DFT results

crystal; space group; system; measured; functional; result
orthorhombic HfGe; No. 63; -; -; r²SCAN; "density 11.50 g/cm³; energy above competing phases 22 meV/atom; states at Fermi level 0.31 per eV per atom"
triclinic Na2TlAs5S9; No. 1; -; -; r2SCAN+rVV10; "density 3.63 g/cm³; energy above competing phases 38 meV/atom; cohesive energy 3.23 eV/atom"
rhombohedral SmPaC2; No. 166; -; -; r²SCAN; "density 9.72 g/cm³; energy above competing phases -15 meV/atom; states at Fermi level 0.27 per eV per atom"
tetragonal mercury(II) fluoride (HgF2); No. 136; -; HgF2 (Fm-3m): cohesive energy = 2.25 eV per atom (heats of formation); GGA-PBE; "density 7.16 g/cm³; energy above competing phases -492 meV/atom; cohesive energy 2.24 eV/atom"
tetragonal Zr5Te2; No. 139; -; -; rev-vdW-DF2; "density 6.94 g/cm³; states at Fermi level 0.61 per eV per atom"
orthorhombic cesium hydride (CsH); No. 63; -; CsH (Fm-3m): density = 3.4 g/cm³ (298 K), cohesive energy = 82 kcal/mol (atomization energy per formula unit); r2SCAN+rVV10; "density 3.94 g/cm³; energy above competing phases 16 meV/atom; cohesive energy 1.84 eV/atom"
hexagonal LaAuO2; No. 194; -; -; r²SCAN; "density 7.87 g/cm³; energy above competing phases 62 meV/atom; cohesive energy 5.63 eV/atom"
hexagonal CsTaS3; No. 186; -; -; r²SCAN; "density 4.73 g/cm³; energy above competing phases 23 meV/atom; cohesive energy 4.86 eV/atom"
trigonal Y2CI2; No. 164; -; -; r2SCAN+rVV10; "density 5.46 g/cm³; energy above competing phases -7 meV/atom; cohesive energy 5.07 eV/atom"
orthorhombic Li2CdGeO4; No. 31; -; -; r²SCAN; "density 4.70 g/cm³; energy above competing phases -23 meV/atom; cohesive energy 4.37 eV/atom"
cubic HfAu2Zn; No. 225; -; -; r²SCAN; "density 15.16 g/cm³; energy above competing phases 10 meV/atom; cohesive energy 4.13 eV/atom; states at Fermi level 0.38 per eV per atom"
trigonal CoCr2N3; No. 156; -; -; r²SCAN; "density 6.67 g/cm³; energy above competing phases 189 meV/atom; cohesive energy 4.73 eV/atom; states at Fermi level 0.07 per eV per atom"
Na2AgSb; Cmcm; -; -; r2SCAN+rVV10; "density 4.46 g/cm³; energy above competing phases -30 meV/atom; cohesive energy 2.48 eV/atom"
monoclinic lithium tetrahydroborate (LiBH4); No. 9; NM calculation; LiBH4 (orthorhombic, Pnma): density = 0.66 g/cm³; r²SCAN; "density 0.73 g/cm³; cohesive energy 3.21 eV/atom"
hexagonal cadmium selenide; -; -; density = 5.66 g/cm³, cohesive energy = 2.46 eV per atom (Born-Haber cycle); r2SCAN+rVV10; "density 5.59 g/cm³; energy above competing phases -377 meV/atom; cohesive energy 2.74 eV/atom"
double perovskite Ba2LuSbO6; -; -; -; r²SCAN; "density 7.57 g/cm³; energy above competing phases -120 meV/atom; cohesive energy 5.75 eV/atom"
Ti2Pd3AgIn2; Pn-3m; -; -; r²SCAN; "density 9.33 g/cm³; energy above competing phases 35 meV/atom; cohesive energy 4.13 eV/atom; states at Fermi level 0.75 per eV per atom"
monoclinic Cs3ReN3; No. 12; -; -; r²SCAN; "density 5.87 g/cm³; energy above competing phases -12 meV/atom; cohesive energy 3.85 eV/atom"
orthorhombic CsAuTe; No. 51; -; -; r2SCAN+rVV10; "density 6.51 g/cm³; energy above competing phases -57 meV/atom; cohesive energy 3.16 eV/atom"
monoclinic Sr3As11P3; No. 4; -; -; r2SCAN+rVV10; "density 4.54 g/cm³; energy above competing phases 41 meV/atom; cohesive energy 3.45 eV/atom"
HfNbN2; P63/mmc; -; -; r²SCAN; "density 11.14 g/cm³; energy above competing phases 126 meV/atom; cohesive energy 7.09 eV/atom; states at Fermi level 0.48 per eV per atom"
cubic Ir2GaSi; No. 225; -; -; r²SCAN; "density 14.77 g/cm³; energy above competing phases 297 meV/atom; cohesive energy 5.76 eV/atom; states at Fermi level 0.38 per eV per atom"
rhombohedral Ca3Au4; No. 148; -; -; r²SCAN; "density 9.29 g/cm³; energy above competing phases 2 meV/atom; cohesive energy 3.67 eV/atom; states at Fermi level 0.37 per eV per atom"
In9Ta4F24; P-1; -; -; r2SCAN+rVV10; "density 5.75 g/cm³; energy above competing phases 30 meV/atom; cohesive energy 4.81 eV/atom; states at Fermi level 0.05 per eV per atom"